Simulation summary

WTeO6 in P21/c | r2SCAN shifted to the HSE06 gap | direct-transition absorption onset at α = 1 × 10⁴ cm⁻¹ 3.88 eV | calculated blueshift of the absorption onset from the bandgap 0.54 eV | direct-transition absorption onset at α = 10 × 10⁴ cm⁻¹ 4.22 eV | absorption coefficient at 589 nm from direct transitions 0.00 per μm | ideal solar cell efficiency η (thickness L = 0.5 μm, direct absorption) 0.1 %
C13H11BrN2O3S in #4 | r2SCAN+rVV10 shifted to the HSE06 gap | direct-transition absorption onset at α = 1 × 10⁴ cm⁻¹ 2.95 eV | calculated blueshift of the absorption onset from the bandgap 0.00 eV | direct-transition absorption onset at α = 10 × 10⁴ cm⁻¹ 2.95 eV | absorption coefficient at 589 nm from direct transitions 0.00 per μm | ideal solar cell efficiency η (thickness L = 0.5 μm, direct absorption) 5.3 %
actinium tin fluoride (AcSnF7) in #4 | r2SCAN shifted to the HSE06 gap | direct-transition absorption onset at α = 1 × 10⁴ cm⁻¹ 7.81 eV | calculated blueshift of the absorption onset from the bandgap 0.26 eV | direct-transition absorption onset at α = 10 × 10⁴ cm⁻¹ 8.51 eV | absorption coefficient at 589 nm from direct transitions 0.00 per μm | ideal solar cell efficiency η (thickness L = 0.5 μm, direct absorption) 0.0 %
LiSc(CO3)2 in R-3 | r2SCAN shifted to the HSE06 gap | direct-transition absorption onset at α = 1 × 10⁴ cm⁻¹ 6.21 eV | calculated blueshift of the absorption onset from the bandgap 0.22 eV | direct-transition absorption onset at α = 10 × 10⁴ cm⁻¹ 6.83 eV | absorption coefficient at 589 nm from direct transitions 0.00 per μm | ideal solar cell efficiency η (thickness L = 0.5 μm, direct absorption) 0.0 %
NiSr2TeO6 in #14 | r2SCAN+U shifted to the HSE06 gap | direct-transition absorption onset at α = 1 × 10⁴ cm⁻¹ 4.36 eV | calculated blueshift of the absorption onset from the bandgap 0.53 eV | direct-transition absorption onset at α = 10 × 10⁴ cm⁻¹ 4.77 eV | absorption coefficient at 589 nm from direct transitions 0.00 per μm | ideal solar cell efficiency η (thickness L = 0.5 μm, direct absorption) 0.0 %
SbOF in #11 | r2SCAN+rVV10 shifted to the HSE06 gap | direct-transition absorption onset at α = 1 × 10⁴ cm⁻¹ 4.40 eV | calculated blueshift of the absorption onset from the bandgap 0.13 eV | direct-transition absorption onset at α = 10 × 10⁴ cm⁻¹ 4.98 eV | absorption coefficient at 589 nm from direct transitions 0.00 per μm | ideal solar cell efficiency η (thickness L = 0.5 μm, direct absorption) 0.0 %
C14H26Mo2N3NaO17 in #1 | r2SCAN+U+rVV10 shifted to the HSE06 gap | direct-transition absorption onset at α = 1 × 10⁴ cm⁻¹ 3.69 eV | calculated blueshift of the absorption onset from the bandgap 0.01 eV | direct-transition absorption onset at α = 10 × 10⁴ cm⁻¹ 3.69 eV | absorption coefficient at 589 nm from direct transitions 0.00 per μm | ideal solar cell efficiency η (thickness L = 0.5 μm, direct absorption) 0.6 %
FrAs4O6I in #191 | r2SCAN+rVV10 shifted to the HSE06 gap | direct-transition absorption onset at α = 1 × 10⁴ cm⁻¹ 4.27 eV | calculated blueshift of the absorption onset from the bandgap 0.70 eV | direct-transition absorption onset at α = 10 × 10⁴ cm⁻¹ 4.37 eV | absorption coefficient at 589 nm from direct transitions 0.00 per μm | ideal solar cell efficiency η (thickness L = 0.5 μm, direct absorption) 0.0 %
Mg2AlVO6 in R3 | r2SCAN shifted to the HSE06 gap | direct-transition absorption onset at α = 1 × 10⁴ cm⁻¹ 3.56 eV | calculated blueshift of the absorption onset from the bandgap 0.09 eV | direct-transition absorption onset at α = 10 × 10⁴ cm⁻¹ 3.69 eV | absorption coefficient at 589 nm from direct transitions 0.00 per μm | ideal solar cell efficiency η (thickness L = 0.5 μm, direct absorption) 1.0 %
Na3YB2O6 in #14 | r2SCAN shifted to the HSE06 gap | direct-transition absorption onset at α = 1 × 10⁴ cm⁻¹ 6.38 eV | calculated blueshift of the absorption onset from the bandgap 0.81 eV | direct-transition absorption onset at α = 10 × 10⁴ cm⁻¹ 7.45 eV | absorption coefficient at 589 nm from direct transitions 0.00 per μm | ideal solar cell efficiency η (thickness L = 0.5 μm, direct absorption) 0.0 %
lithium manganese aluminum oxide (Li3MnAl2O6) in #2 | r2SCAN+U shifted to the HSE06 gap | direct-transition absorption onset at α = 1 × 10⁴ cm⁻¹ 3.70 eV | calculated blueshift of the absorption onset from the bandgap 0.08 eV | direct-transition absorption onset at α = 10 × 10⁴ cm⁻¹ 3.93 eV | absorption coefficient at 589 nm from direct transitions 0.00 per μm | ideal solar cell efficiency η (thickness L = 0.5 μm, direct absorption) 0.5 %
C18H24N4O8S2 in #2 | r2SCAN+rVV10 shifted to the HSE06 gap | direct-transition absorption onset at α = 1 × 10⁴ cm⁻¹ 4.09 eV | calculated blueshift of the absorption onset from the bandgap 0.03 eV | direct-transition absorption onset at α = 10 × 10⁴ cm⁻¹ 4.09 eV | absorption coefficient at 589 nm from direct transitions 0.00 per μm | ideal solar cell efficiency η (thickness L = 0.5 μm, direct absorption) 0.0 %
Ga2GeBr6Cl2 in #147 | r2SCAN+rVV10 shifted to the HSE06 gap | direct-transition absorption onset at α = 1 × 10⁴ cm⁻¹ 3.71 eV | calculated blueshift of the absorption onset from the bandgap 0.09 eV | direct-transition absorption onset at α = 10 × 10⁴ cm⁻¹ 3.98 eV | absorption coefficient at 589 nm from direct transitions 0.00 per μm | ideal solar cell efficiency η (thickness L = 0.5 μm, direct absorption) 0.5 %
lithium lead titanium oxide (Li2PbTiO4) in #31 | r2SCAN shifted to the HSE06 gap | direct-transition absorption onset at α = 1 × 10⁴ cm⁻¹ 4.64 eV | calculated blueshift of the absorption onset from the bandgap 0.16 eV | direct-transition absorption onset at α = 10 × 10⁴ cm⁻¹ 4.70 eV | absorption coefficient at 589 nm from direct transitions 0.00 per μm | ideal solar cell efficiency η (thickness L = 0.5 μm, direct absorption) 0.0 %
potassium yttrium iodide (KYI4) in #12 | r2SCAN+rVV10 shifted to the HSE06 gap | direct-transition absorption onset at α = 1 × 10⁴ cm⁻¹ 3.88 eV | calculated blueshift of the absorption onset from the bandgap 0.75 eV | direct-transition absorption onset at α = 10 × 10⁴ cm⁻¹ 4.41 eV | absorption coefficient at 589 nm from direct transitions 0.00 per μm | ideal solar cell efficiency η (thickness L = 0.5 μm, direct absorption) 1.2 %
C5H16N2O11S2U in #2 | r2SCAN+rVV10 shifted to the HSE06 gap | direct-transition absorption onset at α = 1 × 10⁴ cm⁻¹ 4.16 eV | calculated blueshift of the absorption onset from the bandgap 0.02 eV | direct-transition absorption onset at α = 10 × 10⁴ cm⁻¹ 4.36 eV | absorption coefficient at 589 nm from direct transitions 0.00 per μm | ideal solar cell efficiency η (thickness L = 0.5 μm, direct absorption) 0.0 %
C30H28Cu2N6O12 in #2 | r2SCAN+rVV10 shifted to the HSE06 gap | direct-transition absorption onset at α = 1 × 10⁴ cm⁻¹ 3.43 eV | calculated blueshift of the absorption onset from the bandgap 0.04 eV | direct-transition absorption onset at α = 10 × 10⁴ cm⁻¹ 4.11 eV | absorption coefficient at 589 nm from direct transitions 0.00 per μm | ideal solar cell efficiency η (thickness L = 0.5 μm, direct absorption) 0.8 %
Ho(IO3)3 in P21/c | r2SCAN shifted to the HSE06 gap (remark: 4f levels left out) | direct-transition absorption onset at α = 1 × 10⁴ cm⁻¹ 5.14 eV | calculated blueshift of the absorption onset from the bandgap 0.09 eV | direct-transition absorption onset at α = 10 × 10⁴ cm⁻¹ 5.27 eV | absorption coefficient at 589 nm from direct transitions 0.00 per μm | ideal solar cell efficiency η (thickness L = 0.5 μm, direct absorption) 0.0 %
cesium potassium molybdenum fluoride (Cs2KMo3F12) in #166 | r2SCAN+U shifted to the HSE06 gap | direct-transition absorption onset at α = 1 × 10⁴ cm⁻¹ 4.46 eV | calculated blueshift of the absorption onset from the bandgap 1.16 eV | direct-transition absorption onset at α = 10 × 10⁴ cm⁻¹ 7.44 eV | absorption coefficient at 589 nm from direct transitions 0.00 per μm | ideal solar cell efficiency η (thickness L = 0.5 μm, direct absorption) 0.1 %
KLu(CO3)2 in C2/c | r2SCAN shifted to the HSE06 gap | direct-transition absorption onset at α = 1 × 10⁴ cm⁻¹ 7.03 eV | calculated blueshift of the absorption onset from the bandgap 0.59 eV | direct-transition absorption onset at α = 10 × 10⁴ cm⁻¹ 7.80 eV | absorption coefficient at 589 nm from direct transitions 0.00 per μm | ideal solar cell efficiency η (thickness L = 0.5 μm, direct absorption) 0.0 %
sodium palladium hydride (Na3PdH5) in #127 | r2SCAN shifted to the HSE06 gap | direct-transition absorption onset at α = 1 × 10⁴ cm⁻¹ 3.51 eV | calculated blueshift of the absorption onset from the bandgap 0.10 eV | direct-transition absorption onset at α = 10 × 10⁴ cm⁻¹ 4.41 eV | absorption coefficient at 589 nm from direct transitions 0.00 per μm | ideal solar cell efficiency η (thickness L = 0.5 μm, direct absorption) 1.1 %
C11H17CoNO7S2 in #15 | r2SCAN+rVV10 shifted to the HSE06 gap | direct-transition absorption onset at α = 1 × 10⁴ cm⁻¹ 3.48 eV | calculated blueshift of the absorption onset from the bandgap 0.00 eV | direct-transition absorption onset at α = 10 × 10⁴ cm⁻¹ 3.82 eV | absorption coefficient at 589 nm from direct transitions 0.00 per μm | ideal solar cell efficiency η (thickness L = 0.5 μm, direct absorption) 0.9 %
GdIrCl6 in C2 | r2SCAN+rVV10 shifted to the HSE06 gap | direct-transition absorption onset at α = 1 × 10⁴ cm⁻¹ 3.82 eV | calculated blueshift of the absorption onset from the bandgap 0.27 eV | direct-transition absorption onset at α = 10 × 10⁴ cm⁻¹ 4.03 eV | absorption coefficient at 589 nm from direct transitions 0.00 per μm | ideal solar cell efficiency η (thickness L = 0.5 μm, direct absorption) 0.3 %
HfTl2I4Cl2 in #12 | r2SCAN+rVV10 shifted to the HSE06 gap | direct-transition absorption onset at α = 1 × 10⁴ cm⁻¹ 3.26 eV | calculated blueshift of the absorption onset from the bandgap 0.34 eV | direct-transition absorption onset at α = 10 × 10⁴ cm⁻¹ 3.48 eV | absorption coefficient at 589 nm from direct transitions 0.00 per μm | ideal solar cell efficiency η (thickness L = 0.5 μm, direct absorption) 2.9 %